According to DFT (LDA), the (100) surface of CaPd₂Si₂ (No. 139) (8.3 Å thin film) has a specific surface energy of 1.54 J m-2.